DFT results

Hf₂InC MAX phase [P6₃/mmc, #194], +1.5% biaxial strain in the (0001) plane; PET-MAD-S 1.6 (machine-learned potential); energy relative to the unstrained cell 6.458 meV/atom; mean in-plane stress, positive in tension 3.587 GPa
MgZn₂O₃ (magnesium zinc oxide) [Cmc2₁, #36], -1% biaxial strain in the (010) plane; rigid-ion Morse (force field); energy relative to the unstrained cell 1.000 meV/atom; mean in-plane stress, positive in tension -1.354 GPa
SrPbTi2O6 [P4/mmm], +1.2% biaxial strain in the (001) plane; DFT-PBE; energy relative to the unstrained cell 3.498 meV/atom; mean in-plane stress, positive in tension 3.673 GPa
wurtzite BeSe, -3% biaxial strain in the (0001) plane; GFN1-xTB (tight binding); energy relative to the unstrained cell 23.69 meV/atom; mean in-plane stress, positive in tension -7.882 GPa